Computed values

the reaction CH3N(CH3)CH2CN(CH2)CH3* → CH3N(CH2)CCH2* + N(CH3)2* on Si-terminated NiSi2(111) by optB88-vdW//rev-vdW-DF2 (remark: the same calculation in rev-vdW-DF2 missed its lab check) → E_a from the adsorbed reactant 0.53 eV
dissociation of SiHI3* into SiHI2* and I* on Si-terminated hexagonal MoSi2(10-11) by RPBE//rev-vdW-DF2 (remark: the saddle is mainly another motion than the bond's breaking; further bonds break past the saddle; the reactant is unbound in this method, so this means little) → E_a from the adsorbed reactant 0.38 eV
Cl loss from adsorbed MoO2Cl2 to give MoO2Cl* and Cl* on β-Mo2N(001) with Mo/N termination by rev-vdW-DF2 (remark: this method missed its lab check; it probably has a faster way to split) → E_a from the adsorbed reactant 0.37 eV, transition-state energy referenced to the vapour-phase reactant -5.07 eV
*CH2CNHC → *CH2CNC + *H on the Co/Si-terminated CoSi(100) facet by rev-vdW-DF2 (remark: this method missed its lab check) → E_a from the adsorbed reactant 1.42 eV
N2H4* → 2 NH2* on F-precovered Mo(110) (7.1 F/nm²), slab area 1.12 × 10⁻¹⁴ cm² per cell by rev-vdW-DF2 (remark: this method missed its lab check on clean surfaces' barriers; the layer rearranges into a higher form than its reference, and a lower one may exist) → E_a from the adsorbed reactant 0.49 eV, reverse barrier height, E_b,rev, from products at infinite separation on the surface 2.56 eV, TS energy shift, covered minus clean surface, gas-referenced 0.11 eV
H-transfer step from adsorbed CH3C(C)CHC(C)CH to the Ru(0001) surface, CH3C(C)CHC(C)CH* → CH3C(C)CHC(C)C* + H* by rev-vdW-DF2 (remark: this method missed its lab check) → E_a from the adsorbed reactant 0.57 eV
decomposition of adsorbed Al(C2H5)2Cl to adsorbed Al(C2H5)Cl and adsorbed C2H5 on Al/Sc-terminated Al3Sc(111) by rev-vdW-DF2 (remark: this method missed its lab check) → E_a from the adsorbed reactant 0.52 eV, transition-state energy referenced to the vapour-phase reactant -1.18 eV
reaction Al(EtCp)(CH3)2* → Al(CH3)2* + (EtCp)* on Al/Co-terminated CoAl(110) by optB88-vdW//rev-vdW-DF2 (remark: the same calculation in rev-vdW-DF2 missed its lab check; only an estimate, as no saddle converged) → E_a from the adsorbed reactant 0.23 eV, transition-state energy referenced to the vapour-phase reactant -2.19 eV
the reaction Rh(acac)(CO)2* → Rh(acac)(CO)* + CO* on Rh(111) precovered with 23.5 B per nm², 1.57 nm² cell, acac: acetylacetonate by rev-vdW-DF2 (remark: this method missed its lab check on clean surfaces' barriers; the surface itself rearranges; the layer has a lower arrangement that the search missed; the search may have missed a lower arrangement of the layer; only an estimate, as no saddle converged) → E_a from the adsorbed reactant 1.02 eV
dissociation of adsorbed PtCl(CO) into adsorbed Pt(CO) and an adsorbed Cl atom on Si-terminated PtSi(011) (axes b < a < c) by r2SCAN+rVV10//rev-vdW-DF2 (remark: the same calculation in rev-vdW-DF2 missed its lab check) → E_a from the adsorbed reactant 0.10 eV
reaction Ti(CH3CH(CH2)CH3)(CH3)Cl2* → Ti(CH3C(CH2)CH3)(CH3)Cl2* + H* on Al-terminated γ-TiAl(110) by r2SCAN+rVV10//rev-vdW-DF2 (remark: the same calculation in rev-vdW-DF2 missed its lab check; the slab's lower magnetic state isn't used; further bonds break past the saddle) → E_a from the adsorbed reactant 0.90 eV
the reaction CH2NH* → CH2* + NH* on Si-terminated Mo3Si(110) by RPBE//rev-vdW-DF2 → E_a from the adsorbed reactant 1.46 eV, transition-state energy referenced to the vapour-phase reactant 0.53 eV
surface reaction C2H4(ads) → CH2CH(ads) + H(ads) on Al/Ni-terminated NiAl(110) initially covered with Al(CH3) at 6.4 per nm², lateral cell area: 0.94 nm² by r2SCAN+rVV10//rev-vdW-DF2 (remark: the same calculation in rev-vdW-DF2 missed its lab check on clean surfaces' barriers; the layer rearranges into a higher form than its reference, and a lower one may exist; only an estimate, as no saddle converged) → E_a from the adsorbed reactant 1.33 eV, reverse barrier height, E_b,rev, from products at infinite separation on the surface 0.86 eV, transition-state energy referenced to the vapour-phase reactant 1.17 eV
*TiNCl3 → *TiNCl2 + *Cl on the N/Ti-terminated TiN(100) facet by rev-vdW-DF2 (remark: this method missed its lab check) → E_a from the adsorbed reactant 0.66 eV
reaction chain-C6* → 2 CCC* on Ru/Si-terminated CsCl-type RuSi(110), chain-C6: a chain of bare carbon atoms by r2SCAN+rVV10//rev-vdW-DF2 (remark: the same calculation in rev-vdW-DF2 missed its lab check) → E_a from the adsorbed reactant 1.47 eV
CH3C(CH2)CH3_ads → CH3C(CH2)CH2_ads + H_ads on silicon-terminated tetragonal WSi2(112) by r2SCAN+rVV10//rev-vdW-DF2 (remark: the same calculation in rev-vdW-DF2 missed its lab check) → E_a from the adsorbed reactant 0.74 eV, transition-state energy referenced to the vapour-phase reactant -0.69 eV
the reaction C2H6* → 2 CH3* on Ni-terminated δ-Ni2Si(100) (axes b < a < c) by optB88-vdW//rev-vdW-DF2 (remark: the same calculation in rev-vdW-DF2 missed its lab check) → E_a from the adsorbed reactant 1.95 eV, transition-state energy referenced to the vapour-phase reactant 1.55 eV
the reaction SiBr2I* → SiBr2* + I* on Si-terminated C49-TiSi2(021) (axes a < c < b) by optB88-vdW//rev-vdW-DF2 (remark: the same calculation in rev-vdW-DF2 missed its lab check; the surface itself rearranges; a bond is so stretched that an adsorbate may be little more than its pieces; a lower path, on which other bonds change too, may exist; the barrier may be far too high, as the path may not begin at the reactant's lowest pose) → E_a from the adsorbed reactant 0.44 eV
the reaction Al(CH3)3F* → Al(CH3)2F* + CH3* on Al-terminated Al3Ta(110) by optB88-vdW//rev-vdW-DF2 (remark: the same calculation in rev-vdW-DF2 missed its lab check) → E_a from the adsorbed reactant 0.30 eV
H-transfer step from adsorbed CHCHCHCHC to the Ni(111) surface, CHCHCHCHC* → CHCCHCHC* + H* by r2SCAN+rVV10//rev-vdW-DF2 (remark: the same calculation in rev-vdW-DF2 missed its lab check) → E_a from the adsorbed reactant 0.98 eV
SiHCl* → SiH* + Cl* on Si-terminated HfSi(210) (b < c < a) by rev-vdW-DF2 (remark: this method missed its lab check) → E_a from the adsorbed reactant 0.04 eV
the reaction CH3NC(CH3)NCH2* → CH3NC(CH3)NCH* + H* on Al-terminated RuAl(100) by rev-vdW-DF2 (remark: this method missed its lab check) → E_a from the adsorbed reactant 1.47 eV, transition-state energy referenced to the vapour-phase reactant -1.95 eV
SiCl3CH2CHCH2* → CH2CHCH2* + SiCl3* step on the Si-terminated IrSi(011) surface, indexed with b < a < c by optB88-vdW//rev-vdW-DF2 (remark: the same calculation in rev-vdW-DF2 missed its lab check) → E_a from the adsorbed reactant 1.41 eV, transition-state energy referenced to the vapour-phase reactant 0.12 eV
*Ir(CH2CHCH2)3 → *Ir(CH2CHCH2)2(CH2CHCH) + *H on the Al/Ir-terminated IrAl(110) facet by r2SCAN+rVV10//rev-vdW-DF2 (remark: the same calculation in rev-vdW-DF2 missed its lab check; the barrier may be too low, as DFT didn't follow the whole path) → E_a from the adsorbed reactant 0.32 eV, transition-state energy referenced to the vapour-phase reactant -0.65 eV
reaction (MeCp)* → cyclo[C(CH2)CHCHCHCH]* + H* on Ir(211) by rev-vdW-DF2 (remark: this method missed its lab check) → E_a from the adsorbed reactant 0.65 eV
reaction Hdmap* → dmap* + H* on Ni/Si-terminated NiSi(111), Hdmap: 1-dimethylamino-2-propanol, dmap: 1-dimethylamino-2-propoxide by r2SCAN+rVV10//rev-vdW-DF2 (remark: the same calculation in rev-vdW-DF2 missed its lab check) → E_a from the adsorbed reactant 0.38 eV, transition-state energy referenced to the vapour-phase reactant -1.15 eV
decomposition of adsorbed SiCl2SiCl3 to adsorbed SiCl3 and adsorbed SiCl2 on Co/Si-terminated CoSi2(110) by RPBE//rev-vdW-DF2 → E_a from the adsorbed reactant 0.84 eV
loss of one H atom from surface-bound Ti(CH3CH(CH2)CH3)Cl3 yielding Ti(CH3C(CH2)CH3)Cl3 and H adsorbates on aluminum-terminated Al3Ti(110) by r2SCAN+rVV10//rev-vdW-DF2 (remark: the same calculation in rev-vdW-DF2 missed its lab check; may include the slab's own magnetism; further bonds break past the saddle) → E_a from the adsorbed reactant 0.68 eV
H-transfer step from adsorbed CHCHCHCHC to the W(110) surface, CHCHCHCHC* → CHCCHCHC* + H* by r2SCAN+rVV10//rev-vdW-DF2 (remark: the same calculation in rev-vdW-DF2 missed its lab check) → E_a from the adsorbed reactant 0.26 eV
the reaction CHOH* → CH* + OH* on N-terminated ε-TaN(10-11) by r2SCAN+rVV10//rev-vdW-DF2 (remark: the same calculation in rev-vdW-DF2 missed its lab check) → E_a from the adsorbed reactant 0.02 eV
reaction Cu(acac)2* → Cu(CH3C(O)CHC(CH2)O)(acac)* + H* on Al-terminated θ-CuAl2(001) precovered with 5.5 CH3 per nm², 1.83 nm² cell, acac: acetylacetonate by rev-vdW-DF2 (remark: this method missed its lab check on clean surfaces' barriers; a bond is so stretched that an adsorbate may be little more than its pieces; the layer rearranges into a higher form than its reference, and a lower one may exist; the surface itself rearranges) → E_a from the adsorbed reactant 0.99 eV
reaction Nb(CH3O)* → Nb* + CH3O* on Si-terminated NbSi2(10-12) by RPBE//rev-vdW-DF2 (remark: the surface itself rearranges; a much lower path may exist; an earlier saddle may be higher) → E_a from the adsorbed reactant 1.45 eV